DFT results

We ran r2SCAN+rVV10 on Ce$_{2}$SnAt$_{2}$ (R$\bar{3}$m) and found that its electron density of states mass is 2.5 m_e, its effective density of conduction states at 300 K is 1e+20 per cm³, its distance to the next conduction band of its spin is 0.00 eV, its hole density of states mass is 25 m_e, its effective density of valence states at 300 K is 3.2e+21 per cm³ and its distance to the next valence band of its spin is 0.00 eV.

When Ba$_{2}$Sr(AsO$_{4}$)$_{2}$ (R$\bar{3}$m) is calculated with r2SCAN, the electron density of states mass is 0.43 m_e, the effective density of conduction states at 300 K is 7.2e+18 per cm³, the distance to the next conduction band is 0.75 eV, the hole mass is 3.6 m_e, the hole density of states mass is 6.2 m_e and the effective density of valence states at 300 K is 3.9e+20 per cm³.

We ran r2SCAN+U on strontium chromite (P2$_{1}$/m) and found that its electron density of states mass is 13 m_e, its effective density of conduction states at 300 K is 1.1e+21 per cm³, its distance to the next conduction band of its spin is 0.00 eV, its hole mass is 3.7 m_e, its hole density of states mass is 4.9 m_e and its effective density of valence states at 300 K is 2.7e+20 per cm³.

We ran r2SCAN on KAgRe2O8 (C2/m) and found that its electron density of states mass is 5.4 m_e, its effective density of conduction states at 300 K is 3.1e+20 per cm³, its distance to the next conduction band is 0.30 eV, its hole mass is 11 m_e, its hole density of states mass is 16 m_e and its effective density of valence states at 300 K is 1.6e+21 per cm³.